First-principles data

HSE06 predicts that a substitutional Al impurity at the Ga site (Al(Ga)) in ScZn2Ga2 (I4/mmm) (1 of 10 replaced) has a substitutional energy of 0.30 eV.

HSE06 gives Si substituting for P in AgZnPO4 (I-4) (1 in 5) (remark: doubtful: it includes the strain energy of another functional's geometry) a substitutional energy of 1.73 eV.